- Sr2CaSnTeSe3 (Pm): mTASK hole effective mass (harmonic mean over directions) 0.649 m0
- Cu2InGaO4 (C2/m): DFT (r2SCAN) (remark: doubtful) hole effective mass (harmonic mean over directions) 2.935 m0
- PbHgSe2 (R3m): DFT-LDA hole effective mass (harmonic mean over directions) 0.950 m0, Hill-averaged shear modulus GH 8.73 GPa, aggregate Young's modulus Y (VRH) 23.67 GPa, C11 48.57 GPa, C12 24.77 GPa
- CsLaO2 (R3m): DFT (r2SCAN) (remark: doubtful) hole effective mass (harmonic mean over directions) 2.982 m0
- Rb2Na2HfTe4 (C222): DFT (r2SCAN) hole effective mass (harmonic mean over directions) 0.944 m0
- RbLiTa2O6 (Pmm2): hybrid DFT (HSE06) (remark: doubtful) hole effective mass (harmonic mean over directions) 1.641 m0
- potassium hexafluoroiodate(V) (KIF6) (R-3): DFT (r2SCAN) hole effective mass (harmonic mean over directions) 4.179 m0
- Ba2MgS2I2 (I4/mmm): DFT (PBEsol) hole effective mass (harmonic mean over directions) 0.862 m0, Hill-averaged shear modulus GH 19.56 GPa, aggregate Young's modulus Y (VRH) 49.62 GPa, C11 73.44 GPa, C12 27.78 GPa
- Sr2AuP (R-3m): hybrid DFT (HSE06) (remark: doubtful) hole effective mass (harmonic mean over directions) 0.725 m0
- InAlTeS2 (Cm): rVV10 (remark: doubtful: the gap is so narrow that the bands may be inverted) hole effective mass (harmonic mean over directions) 1.743 m0
- Ba4N2HCl (R-3m): r²SCAN+D3(BJ)-ATM hole effective mass (harmonic mean over directions) 1.531 m0
- LiVTe2 (P63/mmc): MS-B86bl hole effective mass (harmonic mean over directions) 1.589 m0